r²SCAN+rVV10 gives In4Bi5 (C2/m, No. 12) an unscreened Drude ħω_p of 6.77 eV, a lowest principal unscreened plasma frequency of 6.08 eV, a lowest plasmon energy of 12.80 eV, a plasmonic figure of merit −ε′/ε″ at 633 nm of 2.7, a total solar absorptance of an opaque surface of 11 % and a T_lum (film thickness 10 nm) of 20 %.